{"formula": "LaIr₂GaGe", "sg": "#129", "xc": "DFT (r2SCAN)", "wavelength at the reflectance minimum [nm]": 620, "reflectance R(λ_dip) [%]": 44}
{"formula": "Y₃Cu₄In₇", "sg": "#12", "xc": "DFT (r2SCAN)", "wavelength at the reflectance minimum [nm]": 480, "reflectance R(λ_dip) [%]": 51}
{"formula": "ordered CaIn₀.₅Ga₀.₅", "sg": "#123", "xc": "DFT (r2SCAN)", "wavelength at the reflectance minimum [nm]": 490, "reflectance R(λ_dip) [%]": 46}
{"formula": "Sr₂LaZn₂", "sg": "#127", "xc": "DFT (r2SCAN)", "wavelength at the reflectance minimum [nm]": 690, "reflectance R(λ_dip) [%]": 57}
{"formula": "TiTaSn₄", "sg": "#140", "xc": "DFT (r2SCAN)", "wavelength at the reflectance minimum [nm]": 410, "reflectance R(λ_dip) [%]": 46}
{"formula": "La₈As₄Se₃S", "sg": "#166", "xc": "r2SCAN+rVV10", "wavelength at the reflectance minimum [nm]": 390, "reflectance R(λ_dip) [%]": 24}
{"formula": "Sr₂PdZn₂", "sg": "#12", "xc": "DFT (r2SCAN)", "wavelength at the reflectance minimum [nm]": 600, "reflectance R(λ_dip) [%]": 58}
{"formula": "BaPtSi3", "sg": "I4mm", "xc": "DFT (r2SCAN)", "wavelength at the reflectance minimum [nm]": 530, "reflectance R(λ_dip) [%]": 42}
{"formula": "Mg₂Au₂Zn", "sg": "#71", "xc": "DFT (r2SCAN)", "wavelength at the reflectance minimum [nm]": 590, "reflectance R(λ_dip) [%]": 64}
{"formula": "Ta₂Rh₅Ge", "sg": "#55", "xc": "DFT (r2SCAN)", "wavelength at the reflectance minimum [nm]": 670, "reflectance R(λ_dip) [%]": 50}
{"formula": "TiIrAu", "sg": "C2/m", "xc": "DFT (r2SCAN)", "wavelength at the reflectance minimum [nm]": 460, "reflectance R(λ_dip) [%]": 50}
{"formula": "PtZn₂Ga", "sg": "#194", "xc": "DFT (r2SCAN)", "wavelength at the reflectance minimum [nm]": 710, "reflectance R(λ_dip) [%]": 47}